crystal; symmetry; system; functional; remark; result
amorphous InGaZnO4 (cooled at 270 K/ps); -; O atom (neighbours Ga at 1.90 Å (which has 4 O), Ga at 1.91 Å (4 O), Zn at 2.11 Å (5 O), In at 2.27 Å (5 O)), defect-free, quenched sample 7; r2SCAN ΔSCF; "not checked against measurements; a learned potential made the glass"; O 1s binding energy relative to the average for oxygen in the defect-free film 0.45 eV
alpha-quartz SiO2; P3221; C on Si's site next to interstitial Na, charge +1, atom: O with 1 C at 1.42 Å, 1 Si at 1.67 Å and 1 Na at 2.25 Å, 1.4 Å from the defect; r2SCAN ΔSCF; such values missed their lab check; "O 1s XPS chemical shift relative to the defect-free host 1.48 eV; initial-state component of the oxygen 1s XPS chemical shift, referenced to the defect-free host 1.69 eV; final-state contribution to the O 1s core-level shift relative to the perfect crystal -0.21 eV"
beta-gallium sesquioxide; No. 12; N_{O}–Si_{Ga} pair, charge 0, on the O site with 4 Ga at 1.87 to 2.07 Å and the Ga site with 4 O at 1.84 to 1.87 Å, atom: O with 1 Si at 1.67 Å and 2 Ga at 2.04 Å, 1.7 Å from the defect; HSE06 ΔSCF on r2SCAN geometries; such values missed their lab check; "O 1s core-level shift relative to the same site in the perfect crystal 0.57 eV; O 1s BE shift referenced to the mean over O sites in the pristine host 0.34 eV"
amorphous In-Ga-Zn oxide (In:Ga:Zn = 1:1:2); -; "O atom (neighbours Zn at 1.88 Å (which has 3 O), In at 2.12 Å (5 O), In at 2.19 Å (5 O); 2.44 Å from the defect) at an O vacancy (charge +2; the missing O was bonded to 1 In and 3 Zn; nearest metals In at 2.1 Å, Zn at 2.3 Å, Zn at 2.5 Å, Zn at 2.8 Å and Ga at 3.4 Å)"; HSE06 ΔSCF on r2SCAN geometries; "not checked against measurements; a learned potential made the glass; without the cell's charged background, about 0.2 eV higher per unit of positive charge"; O 1s binding energy relative to the average for oxygen in the defect-free film -0.18 eV